{"compound": "BaSrTi2S6", "space_group": "P-6m2", "method": "PBE", "lattice constant a [Å]": 6.717, "lattice constant c [Å]": 5.820, "density [g/cm³]": 3.747, "mean distance to the nearest neighbour [Å]": 2.617}
{"compound": "TiCu", "space_group": "P-6m2", "system": "at 7.5 gigapascals", "method": "PBEsol", "lattice constant a [Å]": 2.594, "lattice constant c [Å]": 4.471, "density [g/cm³]": 7.104, "mean distance to the nearest neighbour [Å]": 2.594, "shortest distance from Cu to its first shell of neighbours [Å]": 2.594, "longest distance from Cu to its first shell of neighbours [Å]": 2.691, "observed": "TiCu (amorphous) at ambient pressure: density 6.25 g/cm³"}